DFT results

Q: What does scalar-relativistic CCSD(T) give for a two-atom system of uncharged Nb and Rh in free space (lowest electronic state found, relative to the separate atoms) (remark: not checked against measurements)?
A: The energy relative to the separated atoms at R = 0.45 Å is 3679.5 eV, the energy relative to the separated atoms at R = 0.5 Å is 2667.7 eV, the energy relative to the separated atoms at R = 0.6 Å is 1514.5 eV, the energy relative to the separated atoms at R = 0.7 Å is 899.8 eV, the energy relative to the separated atoms at R = 0.8 Å is 529.2 eV and the energy relative to the separated atoms at R = 0.9 Å is 308.6 eV.

Task: estimate the scalar-relativistic r²SCAN result for a two-atom system of uncharged Cr and Hf in free space (lowest electronic state found, relative to the separate atoms) (remark: not checked against measurements).
Answer: energy relative to the separated atoms at R = 0.7 Å 638.1 eV, energy relative to the separated atoms at R = 0.8 Å 357.3 eV and energy relative to the separated atoms at R = 0.9 Å 204.1 eV

Q: What does scalar-relativistic PBE0 give for a two-atom system of uncharged Sr and Au in free space (lowest electronic state found, relative to the separate atoms) (remark: not checked against measurements)?
A: The energy relative to the separated atoms at R = 1.4 Å is 42.33 eV, the energy relative to the separated atoms at R = 1.5 Å is 27.53 eV, the energy relative to the separated atoms at R = 1.6 Å is 17.74 eV, the energy relative to the separated atoms at R = 1.8 Å is 6.813 eV, the energy relative to the separated atoms at R = 2 Å is 1.776 eV and the energy relative to the separated atoms at R = 2.2 Å is -0.639 eV.

Q: What does scalar-relativistic MP2 give for a two-atom system of uncharged B and K in free space (lowest electronic state found, relative to the separate atoms) (remark: not checked against measurements)?
A: The energy relative to the separated atoms at R = 0.7 Å is 116.4 eV, the energy relative to the separated atoms at R = 0.8 Å is 73.31 eV, the energy relative to the separated atoms at R = 0.9 Å is 45.96 eV, the energy relative to the separated atoms at R = 1 Å is 29.21 eV, the energy relative to the separated atoms at R = 1.1 Å is 19.07 eV and the energy relative to the separated atoms at R = 1.2 Å is 12.90 eV.

Q: What does scalar-relativistic LDA give for a two-atom system of uncharged N and Sr in free space (lowest electronic state found, relative to the separate atoms) (remark: not checked against measurements)?
A: The energy relative to the separated atoms at R = 0.45 Å is 775.5 eV, the energy relative to the separated atoms at R = 0.5 Å is 576.0 eV, the energy relative to the separated atoms at R = 0.6 Å is 336.1 eV, the energy relative to the separated atoms at R = 0.7 Å is 200.8 eV, the energy relative to the separated atoms at R = 0.8 Å is 118.4 eV and the energy relative to the separated atoms at R = 0.9 Å is 69.01 eV.

Task: estimate the scalar-relativistic CCSD(T) result for an isolated pair of neutral Ge and Tc atoms (lowest electronic state found, relative to the separate atoms) (remark: not checked against measurements; less sure, as one determinant describes the pair poorly).
Answer: energy relative to the separated atoms at R = 1.2 Å 61.91 eV

Task: estimate the scalar-relativistic CCSD(T) result for a two-atom system of uncharged Nb and Cs in free space (lowest electronic state found, relative to the separate atoms) (remark: not checked against measurements).
Answer: energy relative to the separated atoms at R = 0.8 Å 650.9 eV, energy relative to the separated atoms at R = 0.9 Å 420.3 eV, energy relative to the separated atoms at R = 1 Å 280.4 eV, energy relative to the separated atoms at R = 1.1 Å 189.8 eV, energy relative to the separated atoms at R = 1.2 Å 129.2 eV and energy relative to the separated atoms at R = 1.3 Å 89.01 eV

Q: What does scalar-relativistic PBE0 give for a two-atom system of uncharged Si and Tl in free space (lowest electronic state found, relative to the separate atoms) (remark: not checked against measurements; lacks spin-orbit coupling, which matters here)?
A: The energy relative to the separated atoms at R = 1.6 Å is 9.972 eV, the energy relative to the separated atoms at R = 1.8 Å is 3.395 eV, the energy relative to the separated atoms at R = 2 Å is 0.360 eV, the energy relative to the separated atoms at R = 2.2 Å is -1.317 eV and the energy relative to the separated atoms at R = 2.4 Å is -2.027 eV.

Q: What does scalar-relativistic LDA give for an isolated pair of neutral Li and Hg atoms (lowest electronic state found, relative to the separate atoms) (remark: not checked against measurements)?
A: The energy relative to the separated atoms at R = 0.125 Å is 9860.5 eV, the energy relative to the separated atoms at R = 0.15 Å is 6997.8 eV, the energy relative to the separated atoms at R = 0.2 Å is 3878.7 eV, the energy relative to the separated atoms at R = 0.25 Å is 2388.4 eV, the energy relative to the separated atoms at R = 0.3 Å is 1578.2 eV and the energy relative to the separated atoms at R = 0.35 Å is 1084.0 eV.

Q: What does scalar-relativistic Hartree-Fock give for a two-atom system of uncharged N and V in free space (lowest electronic state found, relative to the separate atoms) (remark: not checked against measurements)?
A: The energy relative to the separated atoms at R = 1.4 Å is 1.820 eV.

Task: estimate the scalar-relativistic CCSD(T) result for a two-atom system of uncharged Be and Rb in free space (lowest electronic state found, relative to the separate atoms) (remark: not checked against measurements).
Answer: energy relative to the separated atoms at R = 0.1 Å 10255.7 eV, energy relative to the separated atoms at R = 0.125 Å 7096.6 eV, energy relative to the separated atoms at R = 0.15 Å 5128.9 eV, energy relative to the separated atoms at R = 0.2 Å 2951.7 eV, energy relative to the separated atoms at R = 0.25 Å 1887.9 eV and energy relative to the separated atoms at R = 0.3 Å 1304.3 eV

Task: estimate the scalar-relativistic LDA result for a two-atom system of uncharged He and Ba in free space (lowest electronic state found, relative to the separate atoms) (remark: not checked against measurements).
Answer: energy relative to the separated atoms at R = 0.1 Å 7457.4 eV, energy relative to the separated atoms at R = 0.125 Å 5170.5 eV, energy relative to the separated atoms at R = 0.15 Å 3791.6 eV, energy relative to the separated atoms at R = 0.2 Å 2257.5 eV, energy relative to the separated atoms at R = 0.25 Å 1439.3 eV and energy relative to the separated atoms at R = 0.3 Å 960.8 eV

Task: estimate the scalar-relativistic Hartree-Fock result for a two-atom system of uncharged Rh and Sb in free space (lowest electronic state found, relative to the separate atoms) (remark: not checked against measurements).
Answer: energy relative to the separated atoms at R = 1.4 Å 48.89 eV, energy relative to the separated atoms at R = 1.5 Å 32.04 eV, energy relative to the separated atoms at R = 1.6 Å 20.94 eV, energy relative to the separated atoms at R = 1.8 Å 8.584 eV, energy relative to the separated atoms at R = 2 Å 3.396 eV and energy relative to the separated atoms at R = 2.2 Å 1.071 eV

Task: estimate the scalar-relativistic Hartree-Fock result for a two-atom system of uncharged Be and Mo in free space (lowest electronic state found, relative to the separate atoms) (remark: not checked against measurements).
Answer: energy relative to the separated atoms at R = 1.4 Å 8.865 eV, energy relative to the separated atoms at R = 1.5 Å 6.546 eV, energy relative to the separated atoms at R = 1.6 Å 4.912 eV, energy relative to the separated atoms at R = 1.8 Å 2.752 eV, energy relative to the separated atoms at R = 2 Å 1.220 eV and energy relative to the separated atoms at R = 2.2 Å 0.410 eV

Task: estimate the scalar-relativistic CCSD(T) result for a two-atom system of uncharged H and La in free space (lowest electronic state found, relative to the separate atoms) (remark: not checked against measurements; less sure, as one determinant describes the pair poorly).
Answer: energy relative to the separated atoms at R = 0.1 Å 3817.4 eV and energy relative to the separated atoms at R = 0.125 Å 2651.1 eV

Q: What does scalar-relativistic PBE0 give for an isolated pair of neutral Ca and Re atoms (lowest electronic state found, relative to the separate atoms) (remark: not checked against measurements; lacks spin-orbit coupling, which matters here)?
A: The energy relative to the separated atoms at R = 1.6 Å is 8.454 eV, the energy relative to the separated atoms at R = 1.8 Å is 3.090 eV, the energy relative to the separated atoms at R = 2 Å is 1.013 eV, the energy relative to the separated atoms at R = 2.2 Å is 0.191 eV and the energy relative to the separated atoms at R = 2.4 Å is -0.064 eV.

Q: What does scalar-relativistic LDA give for an isolated pair of neutral Rb and Au atoms (lowest electronic state found, relative to the separate atoms) (remark: not checked against measurements)?
A: The energy relative to the separated atoms at R = 0.35 Å is 9917.6 eV, the energy relative to the separated atoms at R = 0.4 Å is 6837.7 eV, the energy relative to the separated atoms at R = 0.45 Å is 4810.9 eV, the energy relative to the separated atoms at R = 0.5 Å is 3415.5 eV, the energy relative to the separated atoms at R = 0.6 Å is 1829.6 eV and the energy relative to the separated atoms at R = 0.7 Å is 1061.9 eV.

Q: What does scalar-relativistic PBE0 give for a two-atom system of uncharged Se and Rh in free space (lowest electronic state found, relative to the separate atoms) (remark: not checked against measurements)?
A: The energy relative to the separated atoms at R = 0.7 Å is 715.4 eV, the energy relative to the separated atoms at R = 0.8 Å is 441.1 eV, the energy relative to the separated atoms at R = 0.9 Å is 276.5 eV, the energy relative to the separated atoms at R = 1 Å is 171.9 eV, the energy relative to the separated atoms at R = 1.1 Å is 105.1 eV and the energy relative to the separated atoms at R = 1.2 Å is 63.98 eV.

Q: What does scalar-relativistic ωB97M-V give for an isolated pair of neutral Si and Rb atoms (lowest electronic state found, relative to the separate atoms) (remark: not checked against measurements)?
A: The energy relative to the separated atoms at R = 1.8 Å is 5.665 eV, the energy relative to the separated atoms at R = 2 Å is 2.707 eV, the energy relative to the separated atoms at R = 2.2 Å is 1.137 eV, the energy relative to the separated atoms at R = 2.4 Å is -0.016 eV and the energy relative to the separated atoms at R = 2.6 Å is -0.856 eV.

Task: estimate the scalar-relativistic MP2 result for a two-atom system of uncharged O and Fe in free space (lowest electronic state found, relative to the separate atoms) (remark: not checked against measurements).
Answer: energy relative to the separated atoms at R = 0.9 Å 33.74 eV, energy relative to the separated atoms at R = 1 Å 17.62 eV, energy relative to the separated atoms at R = 1.3 Å -1.203 eV and energy relative to the separated atoms at R = 1.4 Å -1.914 eV

Q: What does scalar-relativistic MP2 give for a two-atom system of uncharged As and Se in free space (lowest electronic state found, relative to the separate atoms) (remark: not checked against measurements)?
A: The energy relative to the separated atoms at R = 0.7 Å is 567.2 eV, the energy relative to the separated atoms at R = 0.8 Å is 324.8 eV, the energy relative to the separated atoms at R = 0.9 Å is 196.3 eV, the energy relative to the separated atoms at R = 1 Å is 123.6 eV, the energy relative to the separated atoms at R = 1.1 Å is 79.44 eV and the energy relative to the separated atoms at R = 1.2 Å is 50.93 eV.

Q: What does scalar-relativistic ωB97M-V give for a two-atom system of uncharged Zr and Te in free space (lowest electronic state found, relative to the separate atoms) (remark: not checked against measurements)?
A: The energy relative to the separated atoms at R = 2.4 Å is -3.584 eV.

Task: estimate the scalar-relativistic MP2 result for a two-atom system of uncharged Mo and Bi in free space (lowest electronic state found, relative to the separate atoms) (remark: not checked against measurements; lacks spin-orbit coupling, which matters here).
Answer: energy relative to the separated atoms at R = 2 Å 3.506 eV, energy relative to the separated atoms at R = 2.2 Å 0.272 eV and energy relative to the separated atoms at R = 2.4 Å -0.982 eV

Q: What does scalar-relativistic ωB97M-V give for an isolated pair of neutral Cu and Hf atoms (lowest electronic state found, relative to the separate atoms) (remark: not checked against measurements)?
A: The energy relative to the separated atoms at R = 0.35 Å is 7437.5 eV, the energy relative to the separated atoms at R = 0.4 Å is 4998.3 eV, the energy relative to the separated atoms at R = 0.45 Å is 3477.4 eV, the energy relative to the separated atoms at R = 0.5 Å is 2487.6 eV, the energy relative to the separated atoms at R = 0.6 Å is 1331.0 eV and the energy relative to the separated atoms at R = 0.7 Å is 721.4 eV.

Q: What does scalar-relativistic Hartree-Fock give for a two-atom system of uncharged Sn and Ir in free space (lowest electronic state found, relative to the separate atoms) (remark: not checked against measurements)?
A: The energy relative to the separated atoms at R = 0.4 Å is 8409.9 eV, the energy relative to the separated atoms at R = 0.45 Å is 5840.7 eV, the energy relative to the separated atoms at R = 0.5 Å is 4191.6 eV, the energy relative to the separated atoms at R = 0.6 Å is 2316.7 eV, the energy relative to the separated atoms at R = 0.7 Å is 1332.9 eV and the energy relative to the separated atoms at R = 0.8 Å is 787.3 eV.

Task: estimate the scalar-relativistic MP2 result for a two-atom system of uncharged Ba and Hg in free space (lowest electronic state found, relative to the separate atoms) (remark: not checked against measurements).
Answer: energy relative to the separated atoms at R = 1.1 Å 238.3 eV, energy relative to the separated atoms at R = 1.2 Å 155.5 eV, energy relative to the separated atoms at R = 1.3 Å 103.4 eV, energy relative to the separated atoms at R = 1.4 Å 69.86 eV, energy relative to the separated atoms at R = 1.5 Å 47.87 eV and energy relative to the separated atoms at R = 1.6 Å 33.21 eV

Task: estimate the scalar-relativistic Hartree-Fock result for an isolated pair of neutral Ti and In atoms (lowest electronic state found, relative to the separate atoms) (remark: not checked against measurements).
Answer: energy relative to the separated atoms at R = 2 Å 4.178 eV, energy relative to the separated atoms at R = 2.2 Å 1.900 eV and energy relative to the separated atoms at R = 2.4 Å 0.795 eV

Task: estimate the scalar-relativistic CCSD(T) result for a two-atom system of uncharged Sr and W in free space (lowest electronic state found, relative to the separate atoms) (remark: not checked against measurements; lacks spin-orbit coupling, which matters here).
Answer: energy relative to the separated atoms at R = 1.8 Å 6.857 eV, energy relative to the separated atoms at R = 2 Å 3.056 eV, energy relative to the separated atoms at R = 2.4 Å 0.400 eV, energy relative to the separated atoms at R = 2.6 Å -0.445 eV and energy relative to the separated atoms at R = 2.8 Å -0.873 eV

Task: estimate the scalar-relativistic ωB97M-V result for a two-atom system of uncharged Te and Ir in free space (lowest electronic state found, relative to the separate atoms) (remark: not checked against measurements).
Answer: energy relative to the separated atoms at R = 0.9 Å 504.4 eV, energy relative to the separated atoms at R = 1 Å 319.6 eV and energy relative to the separated atoms at R = 1.1 Å 205.0 eV

Task: estimate the scalar-relativistic Hartree-Fock result for a two-atom system of uncharged Na and Ru in free space (lowest electronic state found, relative to the separate atoms) (remark: not checked against measurements).
Answer: energy relative to the separated atoms at R = 0.2 Å 9036.2 eV, energy relative to the separated atoms at R = 0.25 Å 5563.0 eV, energy relative to the separated atoms at R = 0.3 Å 3624.3 eV, energy relative to the separated atoms at R = 0.35 Å 2491.3 eV, energy relative to the separated atoms at R = 0.4 Å 1788.9 eV and energy relative to the separated atoms at R = 0.45 Å 1312.0 eV

Task: estimate the scalar-relativistic CCSD(T) result for a two-atom system of uncharged Ne and Bi in free space (lowest electronic state found, relative to the separate atoms) (remark: not checked against measurements).
Answer: energy relative to the separated atoms at R = 0.35 Å 3490.9 eV, energy relative to the separated atoms at R = 0.4 Å 2455.3 eV, energy relative to the separated atoms at R = 0.45 Å 1768.6 eV, energy relative to the separated atoms at R = 0.5 Å 1294.2 eV, energy relative to the separated atoms at R = 0.6 Å 724.8 eV and energy relative to the separated atoms at R = 0.7 Å 431.5 eV

Task: estimate the scalar-relativistic Hartree-Fock result for a two-atom system of uncharged Ne and Hg in free space (lowest electronic state found, relative to the separate atoms) (remark: not checked against measurements).
Answer: energy relative to the separated atoms at R = 1.2 Å 44.53 eV, energy relative to the separated atoms at R = 1.3 Å 29.56 eV, energy relative to the separated atoms at R = 1.4 Å 19.57 eV, energy relative to the separated atoms at R = 1.5 Å 13.12 eV, energy relative to the separated atoms at R = 1.6 Å 8.923 eV and energy relative to the separated atoms at R = 1.8 Å 4.322 eV